{"compound": "tetragonal NaLaHfO4", "space_group": "P4/nmm, no. 129", "method": "DFT-PBEsol", "remark": "doubtful", "hole mass (harmonic mean over directions) [m_e]": 6.124}
{"compound": "Pb3Hg2SSe4", "space_group": "R3m", "method": "HISS", "remark": "doubtful", "hole mass (harmonic mean over directions) [m_e]": 0.623}
{"compound": "CdHg5S2Se4", "space_group": "P1", "method": "DFT-HSE06", "remark": "doubtful: the gap is so narrow that the bands may be inverted", "hole mass (harmonic mean over directions) [m_e]": 0.072}
{"compound": "tetragonal Ag2AlBSe4", "space_group": "I-4, no. 82", "method": "TASK", "remark": "doubtful", "hole mass (harmonic mean over directions) [m_e]": 0.814}
{"compound": "monoclinic Cu2MgSiSe2Te2", "space_group": "C2, no. 5", "method": "DFT-r2SCAN", "hole mass (harmonic mean over directions) [m_e]": 0.372}
{"compound": "orthorhombic CaZr2SO8", "space_group": "Cmmm, no. 65", "method": "DFT-r2SCAN", "hole mass (harmonic mean over directions) [m_e]": 2.925}
{"compound": "KRb3Cl4F4", "space_group": "Amm2", "method": "WC", "remark": "doubtful", "hole mass (harmonic mean over directions) [m_e]": 3.484}
{"compound": "monoclinic CuBTeSe", "space_group": "Cc, no. 9", "method": "TASK", "hole mass (harmonic mean over directions) [m_e]": 0.247}
{"compound": "LiFeHf2O6", "space_group": "R3", "method": "DFT-r2SCAN", "remark": "doubtful", "hole mass (harmonic mean over directions) [m_e]": 2.925}
{"compound": "Rb2SBr4", "space_group": "I4/mmm", "method": "DFT (LDA)", "hole mass (harmonic mean over directions) [m_e]": 3.640, "shear modulus (Hill average) [GPa]": 8.89, "Young's modulus (Hill average) [GPa]": 22.26, "elastic constant C11 [GPa]": 27.47, "elastic constant C12 [GPa]": 8.35}
{"compound": "tetragonal Rb2SrCdAs2", "space_group": "P-4m2, no. 115", "method": "PBEsol+SOC", "hole mass (harmonic mean over directions) [m_e]": 0.826}
{"compound": "monoclinic Cd2ZnSeTeS", "space_group": "Cc, no. 9", "method": "DFT-r2SCAN", "hole mass (harmonic mean over directions) [m_e]": 0.330, "highest zone-centre vibration of the computed cell [cm⁻¹]": 292.4, "energy of mixing from Cd2ZnSeTe2 and Cd2ZnSeS2 in the Cmc21 structure [meV/atom]": 8.407}
{"compound": "tetragonal silver thiophosphate", "space_group": "I-42m, no. 121", "method": "DFT-r2SCAN", "remark": "doubtful", "hole mass (harmonic mean over directions) [m_e]": 0.753}
{"compound": "cubic TaPtAl", "space_group": "F-43m, no. 216", "method": "DFT-PBEsol", "hole mass (harmonic mean over directions) [m_e]": 0.207, "shear modulus (Hill average) [GPa]": 84.25, "Young's modulus (Hill average) [GPa]": 220.2, "elastic constant C11 [GPa]": 275.3, "elastic constant C12 [GPa]": 147.1}
{"compound": "monoclinic Au2Al2Se3Te", "space_group": "C2, no. 5", "method": "DFT-PBEsol", "remark": "doubtful", "hole mass (harmonic mean over directions) [m_e]": 0.590}
{"compound": "tetragonal La2NbAsO8", "space_group": "I-4m2, no. 119", "method": "AM05", "remark": "doubtful", "hole mass (harmonic mean over directions) [m_e]": 1.789}
{"compound": "orthorhombic Ga2AlP2Sb", "space_group": "Imm2, no. 44", "method": "DFT-r2SCAN", "remark": "doubtful", "hole mass (harmonic mean over directions) [m_e]": 0.216}
{"compound": "Li3CuCl4", "space_group": "I-42m", "method": "DFT-PBEsol", "remark": "doubtful", "hole mass (harmonic mean over directions) [m_e]": 5.854}
{"compound": "monoclinic Be2Cd2Se3S", "space_group": "Cm, no. 8", "method": "DFT-PBEsol", "hole mass (harmonic mean over directions) [m_e]": 0.346, "shear modulus (Hill average) [GPa]": 28.97, "Young's modulus (Hill average) [GPa]": 75.76, "Poisson's ratio (Hill average)": 0.307, "longitudinal speed of sound in a polycrystal [km/s]": 4.536}
{"compound": "Li4CuNCl2", "space_group": "Immm", "method": "HISS", "hole mass (harmonic mean over directions) [m_e]": 1.111, "shear modulus (Hill average) [GPa]": 23.19, "Young's modulus (Hill average) [GPa]": 58.58, "highest zone-centre vibration of the computed cell [cm⁻¹]": 804.6, "Poisson's ratio (Hill average)": 0.263, "longitudinal speed of sound in a polycrystal [km/s]": 5.521}
{"compound": "rhombohedral CaLa2ZrO6", "space_group": "R-3, no. 148", "method": "vdW-DF-cx+U+SOC", "hole mass (harmonic mean over directions) [m_e]": 2.010}
{"compound": "Ge4SSeTe2", "space_group": "R-3m", "method": "DFT-r2SCAN", "remark": "doubtful: the gap is so narrow that the bands may be inverted", "hole mass (harmonic mean over directions) [m_e]": 0.022}
{"compound": "monoclinic Mg2Zn3Se3TeS", "space_group": "Cm, no. 8", "method": "DFT-r2SCAN", "remark": "doubtful", "hole mass (harmonic mean over directions) [m_e]": 0.622}
{"compound": "orthorhombic Ag4Br3Cl", "space_group": "Amm2, no. 38", "method": "DFT-PBEsol", "hole mass (harmonic mean over directions) [m_e]": 0.483, "highest zone-centre vibration of the computed cell [cm⁻¹]": 190.6, "energy of mixing from AgCl and AgBr in the P42/mnm structure [meV/atom]": 1.547}